Computed values

compound	case	method	remark	result
the reaction Al(C2H5)2Cl* → Al(C2H5)Cl* + C2H5* on Al-terminated Al3Ta(110)	-	rev-vdW-DF2	this method missed its lab check; no saddle was found on the path; the top lies below the separated reactants or products	peak energy of the proposed reaction pathway with respect to the adsorbed reactant 0.03 eV; apparent activation energy along the proposed path, relative to the reactant in the gas phase -1.67 eV
reaction Co(cyclo[C(CHCH3)CHCHCHCH])(EtCp)* → Co(EtCp)* + cyclo[C(CHCH3)CHCHCHCH]* on Al/Co-terminated CoAl(110)	-	optB88-vdW//rev-vdW-DF2	the same calculation in rev-vdW-DF2 missed its lab check; no saddle, as the path falls straight to the products; the top lies below the separated reactants or products	peak energy of the proposed reaction pathway with respect to the adsorbed reactant -0.08 eV
splitting of adsorbed O₂ into 2 oxygen adatoms on the (0001) surface of ruthenium precovered with 1.9 ethylcyclopentadienyl ligands per square nanometer	A = 1.59 nm²	r2SCAN+rVV10//rev-vdW-DF2	the same calculation in rev-vdW-DF2 missed its lab check on clean surfaces' barriers; an adsorbed state may be short-lived; no saddle, as the path falls straight to the products	peak energy of the proposed reaction pathway with respect to the adsorbed reactant 0.03 eV
the reaction SiN(CH3)2* → N(CH3)2* + Si* on Si-terminated tetragonal WSi2(112)	-	RPBE//rev-vdW-DF2	no saddle, as the path falls straight to the products; the top lies below the separated reactants or products	peak energy of the proposed reaction pathway with respect to the adsorbed reactant -0.12 eV
the reaction Rh(C2H4)(Cp)* → Rh(Cp)* + C2H4* on Al/Rh-terminated RhAl(110)	-	RPBE//rev-vdW-DF2	no saddle, as the path falls straight to the products	peak energy of the proposed reaction pathway with respect to the adsorbed reactant 0.34 eV
the reaction SiHBr2* → SiHBr* + Br* on Si-terminated C49-TiSi2(021) (axes a < c < b)	-	rev-vdW-DF2	this method missed its lab check; the surface itself rearranges; no saddle, as the path falls straight to the products	peak energy of the proposed reaction pathway with respect to the adsorbed reactant 0.04 eV
surface reaction SiI₂N(C(CH₃)(NCH(CH₃)₂))(CH(CH₃)₂)(ads) → SiIN(C(CH₃)(NCH(CH₃)₂))(CH(CH₃)₂)(ads) + I(ads) on CoSi(100) with Co/Si termination	-	optB88-vdW//rev-vdW-DF2	the same calculation in rev-vdW-DF2 missed its lab check; close to its periodic image, so may depend on the cell's size; no saddle, as the path falls straight to the products	peak energy of the proposed reaction pathway with respect to the adsorbed reactant 0.15 eV
the reaction Ni(CH3N(CH3)CH2C(CH3)O)* → Ni* + CH3N(CH3)CH2C(CH3)O* on Ni-terminated δ-Ni2Si(100) (axes b < a < c)	-	RPBE//rev-vdW-DF2	no saddle, as the path falls straight to the products	peak energy of the proposed reaction pathway with respect to the adsorbed reactant 0.27 eV
decomposition of the HCl adsorbate to Cl and H adatoms on molybdenum (110)	-	RPBE//rev-vdW-DF2	probably too high; no saddle, as the path falls straight to the products	peak energy of the proposed reaction pathway with respect to the adsorbed reactant 0.06 eV; apparent activation energy along the proposed path, relative to the reactant in the gas phase 0.11 eV
reaction Al(CH3CH(CH2)CH3)2(Cp)* → Al(CH3CH(CH2)CH3)2* + (Cp)* on Al-terminated γ-TiAl(110)	-	rev-vdW-DF2	this method missed its lab check; no saddle was found on the path; the top lies below the separated reactants or products	peak energy of the proposed reaction pathway with respect to the adsorbed reactant -0.02 eV; apparent activation energy along the proposed path, relative to the reactant in the gas phase -0.92 eV
PF* + * → F* + P* on Al-terminated RuAl(100), with * a surface site	-	r2SCAN+rVV10//rev-vdW-DF2	the same calculation in rev-vdW-DF2 missed its lab check; no saddle, as the path falls straight to the products	peak energy of the proposed reaction pathway with respect to the adsorbed reactant 0.03 eV
reaction Al(N(CH3)2)(EtCp)* → Al(N(CH3)2)* + (EtCp)* on Al/Ni-terminated NiAl(110)	-	RPBE//rev-vdW-DF2	no saddle, as the path falls straight to the products	peak energy of the proposed reaction pathway with respect to the adsorbed reactant 1.28 eV